DFT results

LDA gives Mn2Co2Ni2Au2N [Fmmm] a density of states N(E) averaged over approximately E_F ± 0.4 eV of 0.920 states/eV per atom, a spin polarization near E_F of -15.83 % and a largest local magnetic moment (spin contribution) of 2.867 μ_B. r2SCAN+SOC gives Al substituting for Sn (4-fold site) in MgIr2Sn2 [P2/c] (1 in 12) a density of states N(E) averaged over approximately E_F ± 0.4 eV of 0.366 states/eV per atom. HSE06 gives Sc incorporated on the Ti sublattice (site 1 of 2) in TaTi3C4 (tantalum titanium carbide) [Cmmm] (1-in-12 replacement) a density of states N(E) averaged over approximately E_F ± 0.4 eV of 0.151 states/eV per atom. HSE06 predicts that the (110) surface of CuGa2AsSe2 [Cmc21] (11.9 Å film) has an E_surf of 0.29 J m-2. r2SCAN predicts that a RbBrF6(11-20) slab [R-3m] (film 3.9 angstroms in thickness) has an E_surf of 0.11 J m-2. LDA predicts that the (10-10) facet of Ti2Si (titanium silicide) [P-62m] (film 11.8 angstroms in thickness) has a work function of 3.96 eV. MS-PBEl predicts that H substituting for N (site 2 of 4) in Ti7NbN8 [R-3m] (4.17% H) has a density of states N(E) averaged over approximately E_F ± 0.4 eV of 0.399 states/eV per atom. HSE06 gives the (110) facet of Hf-Pd-Cu compound Hf4PdCu [P4/mmm] (film 9.0 angstroms in thickness) a density of states N(E) averaged over approximately E_F ± 0.2 eV of 0.588 states/eV per atom. SevenNet-l3i5 (machine-learned potential) gives the (001) facet of MoCoGe (molybdenum cobalt germanide) [Pnma] (film 13.9 angstroms in thickness) an E_surf of 1.98 J m-2. PBEsol gives a neutral Ni-site vacancy (next to 2 Fe, 8 Ni and 2 Pt) in Mn-Fe-Pt-Ni compound MnFePt2Ni12 [P4/mmm] (periodic cell with 32 atoms) a mean outward displacement of first-shell atoms from the defect site of -0.023 Å and a maximum host-atom displacement of 0.062 Å. r2SCAN+D3(BJ) gives a Cd2OS(010) slab [Cm] (film 5.8 angstroms in thickness) an E_vac − E_VBM of 5.86 eV. PBEsol gives a neutral Sn-site vacancy (site 2 of 3) in Ca-Co-Sn compound Ca2CoSn8 [P4/mmm] (periodic cell with 33 atoms) a density of states N(E) averaged over approximately E_F ± 0.4 eV of 0.504 states/eV per atom. PBEsol predicts that LaFeGe3 (lanthanum iron germanide) [I4mm] has a density of states N(E) averaged over approximately E_F ± 0.2 eV of 0.494 states/eV per atom. mBEEF gives a neutral native Te interstitial in SnPtS2Te2 [Pm] (periodic cell with 24 atoms) a calculated energy gap between occupied and unoccupied states of 0.000 eV. r2SCAN predicts that the (001) facet of Hf-Ta compound Hf2Ta3 [C2/m] (film 5.8 angstroms in thickness) has a work function of 3.41 eV. PET-OMat-S (machine-learned potential) gives Ni4SnGeS8 [F-43m] an E_form of -0.27 eV/atom.